Calculated properties

hydroxylated monoclinic ZrO2(-111), with 4.5 bridging OH per nm², surface Zr atom (bonded to 6 O, and to C of the adsorbate; 1.8 Å below the adsorbate-free surface's top heavy atom) beside intact adsorbed AlEt3, coverage 0.75 per nm² | PBEsol ΔSCF on r²SCAN+rVV10 geometries (remark: its lab check passed, but had no case like this; a bond of the surface opens; less sure, as electrons probably drifted into a level that the hole pulls down; less sure for a transition metal in a compound) | ΔBE(Zr 3d5/2) vs. the substrate peak: 0.01 eV